* gaseous molybdenum hexafluoride (MoF6), Mo atom (bonded to 6 F), molecule in vacuo: r2SCAN+rVV10 bond length d(Mo-F) 1.83 angstrom